B2C2Sr (I4/mcm, #140) was studied in HLE17, where its effective mass of electrons equals 0.99 mₑ.
BiNbO4 (Cmc21) was studied in PBEsol (remark: doubtful), where its effective mass of electrons equals 0.78 mₑ.
Within PBEsol, Ga4Li4S4Se3Te (P1, #1) is found to have an effective mass of electrons of 0.29 mₑ.
HgMg2Se3 (Cc, #9) was studied in LDA, where its effective mass of electrons equals 0.11 mₑ.
As2B4PSb (R3m, #160) was studied in HSE06, where its effective mass of electrons equals 0.29 mₑ.
BiCsGaH (P3m1, #156) was studied in MGGAC, where its effective mass of electrons equals 0.06 mₑ.
Zn4Sn3SiP8 (C2) was studied in HSE06, where its effective mass of electrons equals 0.38 mₑ.
Within PBEsol, LaLu2NbO7 (Cmcm, #63) (remark: doubtful) is found to have an effective mass of electrons of 2.05 mₑ.
Within SCAN+rVV10, AtBr2Cl (Cmc21, #36) is found to have an effective mass of electrons of 0.77 mₑ.
Within r²SCAN+rVV10, Pb4Se3Sn4Te5 (Cm, #8) is found to have an effective mass of electrons of 0.22 mₑ.
Cs4OBr2 (I4/mmm) was studied in vdW-DF3-opt1, where its effective mass of electrons equals 0.39 mₑ.
Cd4Mg2S2Se3Te (C2, #5) was studied in r2SCAN, where its effective mass of electrons equals 0.26 mₑ.
A 2D form of Cl4LiTl (C2/m, #12) (3-layer slab) was studied in r²SCAN+D3(BJ), where its effective mass of electrons equals 0.51 mₑ.
Within SCAN+rVV10, GeSSnTe (Pm, #6) is found to have an effective mass of electrons of 0.29 mₑ.
CaCu3SiGe3O12 (R-3) was studied in r²SCAN+rVV10 (remark: doubtful), where its effective mass of electrons equals 5.25 mₑ.
Within LAK, AgBr5K2 (I4mm, #107) is found to have an effective mass of electrons of 0.43 mₑ.
MgO7P2Sr (C2, #5) was studied in PBEsol, where its effective mass of electrons equals 0.46 mₑ.
RbSbSr (P4/nmm, #129) was studied in r2SCAN, where its effective mass of electrons equals 0.25 mₑ.
Ga4NbO16Ta3 (C2, #5) was studied in PBEsol (remark: doubtful), where its effective mass of electrons equals 1.05 mₑ.
AlGaTe2 (Cm, #8) was studied in rVV10 (remark: doubtful: it relaxed to a cell whose proportions differ from the given one's by over 8%), where its effective mass of electrons equals 0.25 mₑ.
Ga2AlPAs2 (Imm2) was studied in PBEsol, where its effective mass of electrons equals 0.09 mₑ.
Within MS1, a 2D form of I2Mg (R-3m, #166) (2-layer slab) is found to have an effective mass of electrons of 0.40 mₑ.
Within r2SCAN, CF2LuSc (C2/m, #12) is found to have an effective mass of electrons of 0.63 mₑ.
BiO10SbSr2V2 (P1, #1) was studied in PBEsol, where its effective mass of electrons equals 2.29 mₑ.
Ba4CaO6Sr (C2/m, #12) was studied in PBEsol, where its effective mass of electrons equals 0.50 mₑ.
SrCaU2O8 (P2/m) was studied in LDA (remark: doubtful), where its effective mass of electrons equals 4.08 mₑ.
Within r2SCAN, CsAgTeCl6 (P312) (remark: doubtful) is found to have an effective mass of electrons of 1.79 mₑ.
F3Na3O3W (R3, #146) was studied in r2SCAN, where its effective mass of electrons equals 2.79 mₑ.
Within r2SCAN, AlAs2Ga3PSb (P1, #1) (remark: doubtful) is found to have an effective mass of electrons of 0.16 mₑ.
Within PBEsol, Fe4S4Se3Te (Cm, #8) (remark: doubtful: the gap is so narrow that the bands may be inverted) is found to have an effective mass of electrons of 1.64 mₑ.
Within TM, SSeTlY (P63mc, #186) (remark: doubtful) is found to have an effective mass of electrons of 0.47 mₑ.
As4LaLuNa6 (C2/m, #12) was studied in r2SCAN (remark: doubtful), where its effective mass of electrons equals 0.45 mₑ.